Calculated properties

sodium scandium indium chloride (NaScIn₂Cl₆) (R3) was studied in HSE06 (remark: without LO-TO splitting), where its top zone-centre optical mode equals 285 cm⁻¹.
Al₂PSb (P3m1) was studied in r2SCAN (remark: without LO-TO splitting), where its top zone-centre optical mode equals 418 cm⁻¹.
Pt₅Se₆Te₄ (P3m1) (+2.25% uniaxial strain along [11-20], other dimensions held) was studied in rVV10 (remark: without LO-TO splitting), where its top zone-centre optical mode equals 188 cm⁻¹.
Within r2SCAN, Rb₄OBrI (I4mm) (remark: without LO-TO splitting) is found to have a top zone-centre optical mode of 252 cm⁻¹.
Within r2SCAN, lanthanum titanium oxide (La₄Ti₃O₁₂) (R3̄) (+2.25% biaxial strain in the (0001) plane) (remark: without LO-TO splitting) is found to have a top zone-centre optical mode of 720 cm⁻¹.
Within rVV10, GeSbSe₃ (R3̄) (on the lattice of SiSbSe3) (remark: without LO-TO splitting) is found to have a top zone-centre optical mode of 294 cm⁻¹.
GaInB₂N₄ (I4̄2m) (+1.6% biaxial strain in the (110) plane) was studied in PBEsol (remark: without LO-TO splitting), where its top zone-centre optical mode equals 879 cm⁻¹.
Within HSE06, SbGaF6 (R-3) (on the lattice of SbAlF6) (remark: without LO-TO splitting) is found to have a top zone-centre optical mode of 595 cm⁻¹.
InGaAl2Sb4 (I-4) was studied in HSE06 (remark: without LO-TO splitting), where its top zone-centre optical mode equals 324 cm⁻¹.
Within rVV10, WTaS₃Se (P3m1) (remark: without LO-TO splitting) is found to have a top zone-centre optical mode of 394 cm⁻¹.
Within r2SCAN, intermetallic MgLaScCd (F4̄3m) (+2% uniaxial strain along [100]) (remark: without LO-TO splitting) is found to have a top zone-centre optical mode of 215 cm⁻¹.
zinc metatitanate (Cmc2₁) (-1.5% uniaxial strain along [010]) was studied in PBEsol (remark: without LO-TO splitting), where its top zone-centre optical mode equals 763 cm⁻¹.